interstitial oxygen near the interface between amorphous HfO2 and the underlying amorphous In2O3, 1.7 Å into the amorphous HfO2 from interface 2, bonded to 2 In + 1 O at charge +2, bonded to 2 Hf + 1 In at charge -2 by HSE06 (remark: one site in one model; one charge is only metastable; the defect moves or rebonds away from this site; not converged with the cell's size; this method missed its lab check) -> thermodynamic transition level ε(0/-1) relative to the valence band maximum of amorphous In2O3 2.13 eV, EC − Et (0/-1, a-In2O3) -0.10 eV, thermodynamic transition level ε(0/-1) relative to the valence band maximum of amorphous HfO2 2.14 eV, EC − Et (0/-1, a-HfO2) 3.41 eV